At the r2SCAN level, Sc6As2S (space group C2/m) shows a mass density of 4.10 g/cm^3, an energy relative to competing phases of 3 meV/atom, a cohesive energy (E_coh) of 4.85 eV/atom and a DOS(EF) of 0.62 per eV per atom. At the r2SCAN level, Hf3AlB8 (space group P6/mmm) shows a mass density of 9.39 g/cm^3, an energy relative to competing phases of 50 meV/atom, a cohesive energy (E_coh) of 6.79 eV/atom and a DOS(EF) of 0.13 per eV per atom. According to r2SCAN+rVV10, Sn4As3 (space group R-3m) has a mass density of 6.66 g/cm^3, an energy relative to competing phases of -7 meV/atom, a cohesive energy (E_coh) of 3.38 eV/atom and a DOS(EF) of 0.26 per eV per atom. According to r2SCAN, PrTh31 (space group Pm-3m) (NM calculation) has a mass density of 11.79 g/cm^3 and a DOS(EF) of 1.177 per eV per atom. According to r2SCAN, Zr5Ga3C (space group P63/mcm) has a mass density of 6.84 g/cm^3, an energy relative to competing phases of 24 meV/atom, a cohesive energy (E_coh) of 5.69 eV/atom and a DOS(EF) of 0.71 per eV per atom. According to r2SCAN+rVV10, Na2SrNb2O7 (space group I4/mmm) has a mass density of 4.53 g/cm^3 and a cohesive energy (E_coh) of 6.00 eV/atom. According to r2SCAN, Sr6Mg23 (space group Fm-3m) has a mass density of 2.18 g/cm^3, an energy relative to competing phases of -4 meV/atom, a cohesive energy (E_coh) of 1.81 eV/atom and a DOS(EF) of 0.64 per eV per atom. According to r2SCAN+rVV10, MgZnGe (space group P4/nmm) has a mass density of 5.06 g/cm^3, an energy relative to competing phases of 55 meV/atom, a cohesive energy (E_coh) of 2.64 eV/atom and a DOS(EF) of 0.22 per eV per atom. According to r2SCAN, Y3Pd2Au3 (space group P-62m) has a mass density of 10.46 g/cm^3, an energy relative to competing phases of 14 meV/atom, a cohesive energy (E_coh) of 4.77 eV/atom and a DOS(EF) of 0.62 per eV per atom. As measured, Ag2(NO3)Br (Pnma) has a density of 5.2 g/cm³ (single crystal). According to r2SCAN, Ag2(NO3)Br (space group Pnma) has a mass density of 5.34 g/cm^3, an energy relative to competing phases of 0 meV/atom and a cohesive energy (E_coh) of 3.24 eV/atom. At the r2SCAN level, TiMnGe2 (space group Pbam) shows a mass density of 6.95 g/cm^3, an energy relative to competing phases of 36 meV/atom, a cohesive energy (E_coh) of 4.32 eV/atom and a DOS(EF) of 0.44 per eV per atom. In experiments on MgFe2O4 (Fd-3m), the density is 4.52 g/cm³ (cubic). At the r2SCAN level, spinel MgFe2O4 shows a mass density of 4.41 g/cm^3, an energy relative to competing phases of 77 meV/atom and a cohesive energy (E_coh) of 5.20 eV/atom. According to r2SCAN, Ba16MnHf7O32 (space group P4/mmm) has a mass density of 7.24 g/cm^3, an energy relative to competing phases of 7 meV/atom and a cohesive energy (E_coh) of 6.38 eV/atom. At the r2SCAN level, Ba6Ga2O (space group P21/c) shows a mass density of 4.68 g/cm^3, an energy relative to competing phases of 17 meV/atom, a cohesive energy (E_coh) of 3.13 eV/atom and a DOS(EF) of 0.75 per eV per atom. According to r2SCAN+rVV10, PaB12 (space group Fm-3m) has a mass density of 5.70 g/cm^3, an energy relative to competing phases of -61 meV/atom, a cohesive energy (E_coh) of 6.65 eV/atom and a DOS(EF) of 0.27 per eV per atom. At the r2SCAN level, La7ScNb24O72 (space group P1) (NM calculation) shows a mass density of 5.06 g/cm^3 and a cohesive energy (E_coh) of 6.86 eV/atom. At the r2SCAN level, Mg15MoSi16O48 (space group Cm) shows a mass density of 4.10 g/cm^3 and a cohesive energy (E_coh) of 5.77 eV/atom. At the r2SCAN level, Zr2In2N (space group P-3m1) shows a mass density of 7.59 g/cm^3, an energy relative to competing phases of 125 meV/atom, a cohesive energy (E_coh) of 5.09 eV/atom and a DOS(EF) of 0.58 per eV per atom. At the r2SCAN level, NaNiPt2O6 (space group C2/m) shows a mass density of 7.13 g/cm^3, an energy relative to competing phases of 5 meV/atom and a cohesive energy (E_coh) of 4.38 eV/atom. At the r2SCANh level, HfTi15S32 (space group R-3m) shows a mass density of 3.34 g/cm^3 and an energy relative to competing phases of 22 meV/atom. According to r2SCAN, Hf2In4Ga (space group P4/mbm) has a mass density of 9.46 g/cm^3, an energy relative to competing phases of 13 meV/atom, a cohesive energy (E_coh) of 3.88 eV/atom and a DOS(EF) of 0.39 per eV per atom. At the PBEsol level, CuSn2 (space group Fm-3m) shows a mass density of 7.67 g/cm^3, an energy relative to competing phases of 42 meV/atom and a DOS(EF) of 0.39 per eV per atom. According to r2SCAN, WIr7 (space group Fm-3m) has a mass density of 22.13 g/cm^3, an energy relative to competing phases of 41 meV/atom, a cohesive energy (E_coh) of 7.38 eV/atom and a DOS(EF) of 0.63 per eV per atom. According to r2SCAN+U, Magnéli phase V5O9 (space group P-1) has a mass density of 4.67 g/cm^3, an energy relative to competing phases of 1 meV/atom and a DOS(EF) of 0.12 per eV per atom.